[PBEsol+D3(BJ)] CuBSSe in Cc (remark: doubtful: it includes the strain energy of another functional's geometry): formation energy from the elements = -0.28 eV atom⁻¹
[SOGGA] TaNbW4 in P-3m1, (10-10) surface, 11.7 Å film: work function = 4.22 eV
[HSE06] Al3In2BAs6 in Cm, Si dopant on an In site (site 2 of 2), site fraction 1/6: calculated maximum bandgap in the neighbourhood of the Fermi energy = 1.084 eV, calculated energy of the lowest unoccupied state relative to the highest occupied state = 0.000 eV
[r2SCAN] Sn2PbBaO6 in Pmm2, Sr dopant on a Ba site, site fraction 1/4: lattice constant a = 4.100 Å, lattice constant b = 8.195 Å, c lattice constant = 4.114 Å, average distance from the impurity site to the 12 nearest atoms = 2.868 Å, relative change in volume per atom = -0.762 %
[rev-vdW-DF2] Ir2La5Sb in Fmmm, In dopant on a Sb site, site fraction 1/4: DOS within ~0.4 eV of EF = 0.897 states/eV per atom
[r2SCAN] InCs2Br4Cl in I4mm (remark: doubtful): hole effective mass mh* harmonically averaged over directions = 1.597 m₀
[HSE06] Ruddlesden–Popper Ti2Sr3O7, Cd dopant on a Ti site, site fraction 1/8 (remark: doubtful): calculated maximum bandgap in the neighbourhood of the Fermi energy = 2.323 eV, total magnetization of the cell = 0.500 μB, maximum spin magnetic moment on a single atom = 0.522 μB [experimental value: undoped Ti2Sr3O7 (layered perovskite, I4/mmm): band gap = 3.2 eV]
[r2SCAN] ZrCa6Se8 in Fm-3m, neutral H at an interstitial site, 30-atom supercell (remark: doubtful: the moment doesn't fit the electron count, so bands are partly filled on this k-mesh): total magnetization of the cell = 0.556 μB, maximum spin magnetic moment on a single atom = 0.161 μB